Calculated properties

Within HSE06 hybrid DFT, Nb on Mo's site in free-standing monolayer 2H-MoS2 (remark: such sites, shapes and spins missed their lab check) is found to have a d_NN(Nb–S), q = -1 of 2.43 Å and a Bader charge on Nb (q = -1) of 1.71 e.